Simulation summary

rhombohedral Sb2Te3(0001)/trigonal SrZn2As2(0001) heterojunction, fit 2 by r2SCAN+rVV10 with HSE06 band edges → VBO (film relative to the substrate) -0.385 eV, CBO (film relative to the substrate) -1.26 eV
cubic AlSb(110)/orthorhombic LiB3O5(100) heterojunction by r2SCAN+rVV10 with HSE06 band edges → VBO (film relative to the substrate) 5.25 eV, CBO (film relative to the substrate) -1.61 eV
cubic NaBr(100)/monoclinic Ga2O3(100) heterojunction by r2SCAN+rVV10 with HSE06 band edges → VBO (film relative to the substrate) 0.882 eV, CBO (film relative to the substrate) 2.05 eV
trigonal MgBr2(0001) grown on rhombohedral NaInS2(10-11) by r2SCAN+rVV10 → ideal work of separation 0.181 J m-2, shortest interatomic distance across the interface 2.96 Å, interface dipole 0.0402 eV
Pd(001) on MoC(10−10) (tungsten carbide structure) by r2SCAN+rVV10 → ideal work of separation 4.49 J m-2, work of adhesion W_ad (at most 2γ_metal) 4.20 J m-2, equilibrium wetting angle θ_eq 0 deg, interface distance d_int 1.75 Å
Fm-3m Al(110) on I-4 BAsO4(100) by r2SCAN+rVV10 with HSE06 band edges (remark: this method failed a lab check: a barrier's change between two metals on one substrate) → n-SBH 0.862 eV, p-SBH 5.88 eV
tetragonal Mo2N(001)/monoclinic Ga2O3(100) by r2SCAN+rVV10 with HSE06 band edges (remark: this method failed a lab check: a barrier's change between two metals on one substrate) → n-SBH -0.0497 eV, p-SBH 4.22 eV
cubic GeTe(110)/cubic ZnTe(110) heterojunction by r2SCAN+rVV10 with HSE06 band edges → VBO (film relative to the substrate) 0.600 eV, CBO (film relative to the substrate) -1.15 eV
In0.1875Al0.5625Ga0.25Sb/Al0.9375Ga0.0625As0.0625Sb0.9375, (001) orientation, at the in-plane lattice constant of GaAs0.0625Sb0.9375 by HSE06+SOC → CBO (second layer relative to the first layer) -0.000106 eV, VBO (first layer relative to the second layer) 0.265 eV, calculated band gap E_g of the first layer 1.16 eV, calculated band gap E_g of the second layer 1.43 eV
Lu3Si5 on SiGe(001) by r2SCAN with HSE06 band edges → n-SBH 0.252 eV, p-SBH 0.782 eV
TaN(10-10) [P-6m2]/cubic RbF(100) by r2SCAN+rVV10 with HSE06 band edges (remark: this method failed a lab check: a barrier's change between two metals on one substrate) → n-SBH 4.20 eV, p-SBH 3.54 eV
P21/m TiS3(001) on Cmcm TlI(010) by r2SCAN+rVV10 with HSE06 band edges → VBO (film relative to the substrate) -0.611 eV, CBO (film relative to the substrate) -1.77 eV
Fd-3m LuIr2(111) on P63/mmc WSe2(0001) by r2SCAN+rVV10 with HSE06 band edges (remark: this method failed a lab check: a barrier's change between two metals on one substrate) → n-SBH 0.576 eV, p-SBH 0.840 eV
F-43m GaAs(100) on I4/mmm Sr3Ti2O7(001) by r2SCAN+rVV10 → ideal work of separation 1.11 J m-2, shortest interatomic distance across the interface 1.91 Å, interface dipole 2.97 eV
tetragonal NbRu(110) grown on hexagonal MoSe2(0001) by r2SCAN+rVV10 (remark: this method failed a lab check: work of separation) → ideal work of separation 1.42 J m-2
P42/mnm SnO2(100) on P-4m2 AlGaAs2(100) [zincblende (110)] by r2SCAN+rVV10 with HSE06 band edges → VBO (film relative to the substrate) -3.24 eV, CBO (film relative to the substrate) -2.14 eV
rhombohedral Ga2O3(01-12) grown on monoclinic Y2MoO6(010) by r2SCAN+rVV10 → ideal work of separation 1.96 J m-2, shortest interatomic distance across the interface 1.83 Å, interface dipole -0.0168 eV
W on ZnS(001) by DFT-r2SCAN → areal energy density of the interface 2.02 J m-2
Cu(111) coating on antifluorite-type Li2O(110) by r2SCAN+rVV10 with HSE06 band edges → n-SBH 3.69 eV
face-centered cubic Au(100) grown on hexagonal NbN(10-10) by r2SCAN+rVV10 → ideal work of separation 1.77 J m-2, shortest interatomic distance across the interface 2.22 Å, Φ(film) − Φ(substrate) -0.503 eV
cubic GaSb(110)/hexagonal SrIn2P2(10-12) heterojunction, fit 2 by r2SCAN+rVV10 with HSE06 band edges → VBO (film relative to the substrate) -0.0194 eV, CBO (film relative to the substrate) -0.407 eV
L10 TiGa by DFT-r2SCAN → compression modulus 128 GPa
monoclinic LuTaO4(11-1)/anti-K2NiF4-type Ca4Bi2O(001) heterojunction by r2SCAN+rVV10 with HSE06 band edges → VBO (film relative to the substrate) -5.05 eV, CBO (film relative to the substrate) -0.261 eV
I4/mmm KAgO(110) on P42/mnm MgF2(101) by r2SCAN+rVV10 with HSE06 band edges → VBO (film relative to the substrate) 3.49 eV, CBO (film relative to the substrate) -3.18 eV
P63/mmc Nd(0001) on R-3m ScAlCO(11-20) by r2SCAN+rVV10 (remark: this method failed a lab check: work of separation) → ideal work of separation 2.20 J m-2
orthorhombic ScGe(111)/SnSe(010) [Cmcm] by r2SCAN+rVV10 with HSE06 band edges (remark: this method failed a lab check: a barrier's change between two metals on one substrate) → n-SBH -0.00546 eV, p-SBH 0.495 eV
tetragonal BaNb4O6(100) grown on face-centered cubic Au(100), fit 2 by r2SCAN+rVV10 → ideal work of separation 2.63 J m-2, shortest interatomic distance across the interface 2.67 Å, Φ(film) − Φ(substrate) -1.92 eV
orthorhombic FeAl6(111) grown on rhombohedral AlF3(01-12) by r2SCAN+rVV10 (remark: this method failed a lab check: work of separation) → ideal work of separation 0.636 J m-2
I4/mmm TiAl3(112) on Pnma YAlO3(100), fit 2 by r2SCAN+rVV10 → shortest interatomic distance across the interface 1.85 Å, interface dipole 0.886 eV
P2/c GdTaO4(001) on P-43m Cu3VSe4(110) by r2SCAN+rVV10 with HSE06 band edges (remark: 4f levels left out) → VBO (film relative to the substrate) -3.31 eV, CBO (film relative to the substrate) 0.596 eV
BaTiO3/KTaO3 on LaScO3(001) by a dielectric-dependent hybrid+SOC (remark: this method failed a lab check: barrier for electrons) → CBO (second layer relative to the first layer) 0.259 eV
cubic PrH2(111) grown on TiO2(101) [I4_1/amd] by r2SCAN+rVV10 (remark: this method failed a lab check: work of separation) → ideal work of separation 1.61 J m-2